Calculated properties

r²SCAN gives CsCl-type ZnAu an optical dielectric constant (real part, 633 nm) of -11 and an ε$_{2}$ at 633 nm of 11.

r²SCAN+U gives quadruple perovskite Mn$_{4}$Cu$_{3}$TmO$_{12}$ (Im$\bar{3}$, No. 204) an optical dielectric constant (real part, 633 nm) of 7.0 and an ε$_{2}$ at 633 nm of 4.2.